When the reaction Ru(Cp)* → Ru(cyclo[CCHCHCHCH])* + H* on Ru(0001) precovered with 3.9 N per nm² (1.02 nm² cell) is calculated with RPBE//rev-vdW-DF2 (remark: the layer rearranges into a higher form than its reference, and a lower one may exist; the search may have missed a lower arrangement of the layer; it binds differently on the clean surface), the difference in gas-referenced transition-state energy between the covered and clean surfaces (covered − clean) is 0.21 eV.

When the reaction Ir(MeCp)(cod)* → Ir(cyclo[CCH2CH2CHCHCH2CH2CH])(MeCp)* + H* on Ir(111) precovered with 0.6 (MeCp) per nm² (1.61 nm² cell, cod: 1,5-cyclooctadiene) is calculated with rev-vdW-DF2 (remark: this method missed its lab check on clean surfaces' barriers; it binds differently on the clean surface; the clean surface's value is doubtful), the difference in gas-referenced transition-state energy between the covered and clean surfaces (covered − clean) is 0.37 eV.

When the reaction Rh(C2H4)2(acac)* → Rh(C2H4)2* + acac* on Rh(211) precovered with 11.2 B per nm² (1.78 nm² cell, acac: acetylacetonate) is calculated with RPBE//rev-vdW-DF2 (remark: DFT didn't follow the whole path; it binds differently on the clean surface), the difference in gas-referenced transition-state energy between the covered and clean surfaces (covered − clean) is 0.63 eV.

We ran RPBE//rev-vdW-DF2 on the reaction Ni(CO)4* → Ni(CO)3* + CO* on Al/Ni-terminated NiAl(110) precovered with 4.3 CO per nm² (periodic surface cell of 0.94 square nanometres) and found that its difference in gas-referenced transition-state energy between the covered and clean surfaces (covered − clean) is 0.30 eV.

When the reaction HCOOH* + F* → HCOO* + HF* on Mo(110) precovered with 10.7 F per nm² (periodic surface cell of 1.12 square nanometres) is calculated with RPBE//rev-vdW-DF2 (remark: the layer has a lower arrangement that the search missed; the layer rearranges into a higher form than its reference, and a lower one may exist), the difference in gas-referenced transition-state energy between the covered and clean surfaces (covered − clean) is 0.80 eV.

We ran rev-vdW-DF2 on the reaction SiClF* → SiCl* + F* on Si-terminated C54-TiSi2(111) precovered with 17.6 Si per nm² (1.36 nm² cell) (remark: this method missed its lab check on clean surfaces' barriers; the layer has a lower arrangement that the search missed; the surface itself rearranges; the layer rearranges into a lower form than its reference; the search may have missed a lower arrangement of the layer) and found that its difference in gas-referenced transition-state energy between the covered and clean surfaces (covered − clean) is -0.72 eV.

We ran rev-vdW-DF2 on Al(CH3)2ClI(ads) → Al(CH3)2Cl(ads) + I(ads) on θ-CuAl2(001) (Al termination, Cl precoverage 8.2 nm⁻²) (periodic surface cell of 1.46 square nanometres) (remark: this method missed its lab check on clean surfaces' barriers; the surface itself rearranges; the layer rearranges into a higher form than its reference, and a lower one may exist; only an estimate, as no saddle converged; it binds differently on the clean surface) and found that its difference in gas-referenced transition-state energy between the covered and clean surfaces (covered − clean) is 1.70 eV.

We ran rev-vdW-DF2 on the reaction H2* → 2 H* on Si-terminated tetragonal MoSi2(112) precovered with 16.9 F per nm² (1.24 nm² cell) (remark: this method missed its lab check on clean surfaces' barriers; the barrier may be too high, as the path starts above the reactants' lowest state; the surface itself rearranges; the layer rearranges into a higher form than its reference, and a lower one may exist; may include a further rebuilding of the surface; the saddle is mainly another motion than the bond's breaking; it binds differently on the clean surface) and found that its difference in gas-referenced transition-state energy between the covered and clean surfaces (covered − clean) is 0.56 eV.